{"compound": "monoclinic ZrO2", "space_group": "P21/c, monoclinic", "system": "niobium-vacancy pair (Nb_Zr–Va_O), charge -2, spin 1/2, on the O site with 4 Zr at a mean 2.21 Å, about C1 symmetry, nucleus: Zr with 6 O at 2.02 to 2.35 Å, 3.13 Å from the atom with the most spin", "method": "r2SCAN on HSE06 geometries", "remark": "hardly checked against measurements for such a metal; the isotropic part lacks core polarization; in a test radical the isotropic part was over 25% off the all-electron value", "axial ⁹¹Zr hyperfine coupling b (A∥ = a + 2b) [MHz]": -0.95}